We ran r2SCAN shifted to the HSE06 gap on titanium(IV) oxide(H) and found that its refractive index at long wavelengths is 2.17, its electronic permittivity is 4.70, its refractive index at 589 nm is 2.25, its birefringence at long wavelengths is 0.198, its birefringence at 589 nm is 0.220 and its Abbe number is 20. In experiments on TiO2 (phase not stated), the refractive index is 2.72 (powder, at 589 nm, pigment) and the size of the birefringence is 0.287 (single crystal). In experiments on TiO2 (rutile, P42/mnm), the electronic permittivity is 7.37 (weighted mean over directions).
When Li5SnAs3 [C2/c, No. 15] is calculated with r²SCAN, the volume is 20 Å³ per atom.